Calculated properties

Q: What does DFT-HSE06 give for Ti₃Mo₂Pt (P4/mmm) (external pressure of 6 GPa)?
A: The calculated bandgap is 0.0 eV.

Q: What does MACE-MPA-0 (machine-learned potential) give for RhPd₂Sn (P4/mmm) (lattice fixed to that of RhNi₂Sn)?
A: The wavenumber of the lowest-lying optical phonon at the Brillouin zone centre (negative if imaginary) is 167.5 cm-1.

Q: What does vdW-DF3-opt1 give for ZrSe (P4/nmm)?
A: The mean atomic volume is 20 Å^3/atom.

Task: estimate the DFT-r2SCAN result for SrZnOTe (P6₃mc) (-1.5% isotropic strain within the (10-10) plane).
Answer: static εr 11

Q: What does PBEsol+U give for CsLiZnSe₂ (I-4m2)?
A: The mean atomic volume is 25 Å^3/atom.

Task: estimate the r2SCAN-L result for Ti4C2SiSn (P-6m2) (remark: doubtful: it includes the strain energy of another functional's geometry).
Answer: heat of formation -0.8 eV per atom

Task: estimate the DFT (LDA) result for Sc₄YAl₃N₈ (R3m) (remark: doubtful: it includes the strain energy of another functional's geometry).
Answer: heat of formation -1.9 eV per atom

Task: estimate the DFT-r2SCAN result for ordered Ge₀.₂Si₀.₈C (R3m).
Answer: calculated bandgap 1.5 eV

Task: estimate the DFT-HSE06 result for Sc4Au3 (R-3m).
Answer: calculated bandgap 0.0 eV

Q: What does PET-MAD-S 1.6 (machine-learned potential) give for ordered Hg₀.₄Zn₀.₆S (R3m) (remark: without LO-TO splitting)?
A: The maximum zone-center phonon frequency (no LO-TO splitting) is 333 cm-1.

Q: What does DFT-HSE06 give for Bi2O2Te (I4/mmm) (+0.8% biaxial strain in the (001) plane) (remark: without LO-TO splitting)?
A: The maximum zone-center phonon frequency (no LO-TO splitting) is 388 cm-1.

Q: What does DFT-PBEsol give for Hf₂V₂C₃N (Pmmm) (remark: without LO-TO splitting)?
A: The maximum zone-center phonon frequency (no LO-TO splitting) is 804 cm-1.